{"formula": "rhombohedral Ti-Co compound Ti7Co6", "sg": "R-3m", "case": "(10-11) facet, 4.2 Å film", "xc": "DFT-PBEsol", "surface formation energy [J/m^2]": 2.8}
{"formula": "orthorhombic calcium copper oxide (Ca2CuO3)", "sg": "Immm", "case": "(100) facet, 9.7 Å film", "xc": "DFT-HSE06", "remark": "doubtful: it includes the strain energy of another functional's geometry", "surface formation energy [J/m^2]": 1.5}